| crystal | space group | case | method | result |
|---|---|---|---|---|
| Zr3IrAu2Zn3 | P-62m | - | PBEsol | electrical resistivity at 300 K 60 uOhm cm |
| Cd2MnICl5 | Cm | - | rVV10 | me* 0.46 mₑ |
| Ag3BiS4 | I-42m | - | HSE06 | V/N 25 A^3/atom |
| Zn3S2Se | I-4m2 | -1.5% biaxial strain in the (100) plane | Stillinger-Weber (force field) | elastic strain energy 3.784 meV atom⁻¹; avg. in-plane stress (+ = tension) -1.996 GPa |